Q: What does ωB97X-D3(BJ) give for the homogeneous gas reaction in which Hf(CH3)3I and Al(CH3)3 swap ligands to yield Hf(CH3)4 and Al(CH3)2I?
A: The newly formed Hf–C bond distance in product 1 is 2.22 Å, the Mayer bond order of the new Hf-C bond in the first product is 1.01, the partial atomic charge (Hirshfeld) on Hf in product 1 is 0.80 e, the Al-I distance (new bond, second product) is 2.47 Å, the BO_Mayer(Al–I) of the new bond in product 2 is 1.13 and the Hirshfeld charge on Al in the second product is 0.53 e.

Task: estimate the DFT-LDA result for (Sr, Sn)-codoped w-GaN with Sr on 4.17% and Sn on 4.17% of cation sites (stress-free, single Ga44Sr2Sn2N48 special quasirandom structure, lowest-barrier path found without constraints for polarization reversal in 48 formula units) (remark: not checked against measurements).
Answer: polarisation switching barrier 104.1 meV per formula unit

Task: estimate the HSE06 ΔSCF on r2SCAN+rVV10 geometries result for an O atom (bonded to C and Si, and to Zr of the surface; accepting an H bond from O) of intact adsorbed SiMe3(OEt) on hydroxylated m-ZrO2(-111) at a bridging OH coverage of 4.5 nm⁻² (adsorbed at an areal density of 0.75/nm²) (remark: its lab check passed, but had no case like this; a bond of the surface opens).
Answer: E_B(O 1s) (adsorbate-free surface E_vac = 0, calibrated to one experimental line) 537.68 eV and O 1s BE shift from the substrate signal 3.05 eV

Task: estimate the r2SCAN+rVV10 result for initially bare Si0.5Ge0.5(100)-p(2×2) with buckled dimers after adsorption of 8.2 Cl per nm² (1.23 nm^2 surface supercell) (remark: a rebuilt layer, which a real surface needn't reach; one random arrangement of the alloy).
Answer: total number of ruptured back bonds in the cell 13

Task: estimate the transition-state theory with Eckart tunneling on PBE0-D3(BJ)//ωB97X-D3(BJ) result for the vapor-phase protonolysis of Al(CH3CH(CH3)O)(CH3)2 with CH3OH, yielding Al(CH3O)(CH3)2 + CH3CH(CH3)OH (remark: the same calculation in ωB97M-V missed its lab check on rates; overstated, as the saddle lies below the reactants).
Answer: log10 of the high-pressure-limit rate constant (cm³ molecule⁻¹ s⁻¹) at 100 °C -9.6, log10 of the high-pressure-limit rate constant (cm³ molecule⁻¹ s⁻¹) at 200 °C -9.6, log10 of the high-pressure-limit rate constant (cm³ molecule⁻¹ s⁻¹) at 300 °C -9.7 and log10 of the high-pressure-limit rate constant (cm³ molecule⁻¹ s⁻¹) at 400 °C -10.2

Task: estimate the ωB97M-V/SMD//B3LYP-D4 result for the aqueous cleavage of the Si-N bond of Si(NH2)3-NH2 (a cluster model of silicon nitride) by H3PO4 (no further explicit waters, etchant at 1 mol/L, associative path) (remark: this method missed its lab check).
Answer: ΔE_elec of the reactant complex vs. separated reactants -93.5 kJ/mol, ΔE_elec of TS1 (Si–O formation, H transfer) vs. separated reactants -74.8 kJ/mol, E_el(adduct intermediate) − E_el(separated reactants) -174.1 kJ/mol, electronic energy of TS2 (Si-N bond cleavage) relative to the separated reactants -115.3 kJ/mol and relative electronic energy of the product complex (separated reactants set to zero) -183.9 kJ/mol

Q: What does ωB97M-V//r2SCAN+rVV10 give for the reaction (O)2Al(OiPr)* + H2O → (O)2Al(OH)* + iPrOH (co-reactant's ligand exchange; following O-H* + AlMe2(OiPr) → O-AlMe(OiPr)* + CH4 and then O-H* + O-AlMe(OiPr)* → (O)2Al(OiPr)* + CH4; the grafted Al is bonded to two O and one OH of the surface) on hydroxylated α-Al2O3(0001) surface (15.3 bridging OH nm⁻²) (periodic surface cell, 1.37 nm²) (remark: r2SCAN+rVV10 missed its lab check on barriers)?
A: The activation barrier relative to the adsorbed state is 0.89 eV, the apparent activation energy (TS relative to the separated reactants) is 0.15 eV, the energy barrier of the reverse surface reaction, from adsorbed products is 0.15 eV and the energetic span δE, max(E_j − E_i) with state j after state i, desorption included is 0.91 eV.

Q: What does r²SCAN give for an In atom (bonded to 6 O; 3.95 Å from the defect) at interstitial H (charge -1; as H on metal; nearest metals Zn at 1.6 Å, In at 1.9 Å, In at 2.3 Å, Zn at 3.0 Å and Zn at 3.5 Å) in amorphous In-Ga-Zn oxide (In:Ga:Zn = 3:1:1) (remark: not checked against measurements; a learned potential made the glass; usually not the lowest form at this charge; without the cell's charged background, about 0.2 eV higher per unit of positive charge; with the core hole its sign may differ)?
A: The In 1s XPS binding energy shift (initial-state approximation) referenced to the mean of all In sites in the defect-free film is -0.23 eV and the In 1s binding energy shift without final-state effects, relative to the same atom in the absence of the defect is -0.01 eV.

Q: What does GGA-PBEsol give for a 4-atom Sn cluster on bare wurtzite ZnO(10-10) (lowest form found, unreacted with the surface) (remark: the same calculation in r2SCAN+rVV10 missed its lab check; rests on an intact structure that is metastable against reacting with the surface)?
A: The island binding energy per atom with respect to well-separated adatoms (> 0 if bound) is 0.78 eV and the binding energy of one atom to the rest of the adsorbed cluster, relative to an isolated adatom (positive if bound) is 0.79 eV.

Task: estimate the r2SCAN molecular dynamics result for the recoil ejection of SiCl from the surface of β-Si3N4(0001) with 6.0 NH2 and 6.0 NH per nm², then modified (NH2 replaced by Cl: 0.7 per nm²) (kick along the outward normal to the group SiCl as a whole, which has 3 Si-N bonds to the surface and whose Si lies 2.30 Å below the highest atom, 1.50 nm² cell at 0 K) (remark: not checked against measurements; it's so stretched that it may come apart).
Answer: estimated outward kinetic energy of the ejected SiCl after a recoil of 44.05 eV 24.31 eV

Q: What does r2SCAN+rVV10//rev-vdW-DF2 give for the step in which adsorbed CHC and adsorbed O react to give adsorbed C2 and adsorbed OH on Ir(100) (remark: not checked against measurements)?
A: The reaction energy relative to isolated adsorbed species, without coadsorbate interactions is 0.69 eV.

Task: estimate the HSE06 ΔSCF on r2SCAN geometries result for an In atom (neighbours O at 2.13, 2.15, 2.16, 2.17, 2.19 and 2.31 Å; nearest metal Ga at 2.95 Å; 2.83 Å from the defect) at interstitial H (charge +1; as a hydroxyl; nearest metals Ga at 2.5 Å, In at 2.6 Å, Ga at 2.6 Å, Ga at 2.7 Å and In at 2.8 Å) in amorphous oxide of In and Ga in the atomic ratio 1:1 (remark: not checked against measurements; a learned potential made the glass; includes a lasting rearrangement of the glass; without the cell's charged background, about 0.2 eV higher per unit of positive charge).
Answer: In 3d binding energy relative to the average for indium in the defect-free film 0.35 eV